Simulation summary

When hydrogen interstitial close to the amorphous HfO2/amorphous In2O3 interface (3.4 Å inside a-HfO2 from interface 1, coordinated by 1 O (q = +1) or 2 Hf (q = -1)) is calculated with HSE06 (remark: one site in one model; one charge is only metastable; its depth differs with its charge; this method missed its lab check; includes rebonding), the vertical charge transition level above the VBM of amorphous In2O3 (charge 0 → +1) is 0.06 eV, the structural relaxation energy after vertical charging, q = 0 to q = +1 is 5.82 eV and the offset ΔQ of the potential energy minima in the configuration coordinate diagram, +1/0 is 16.9 amu^½ Å.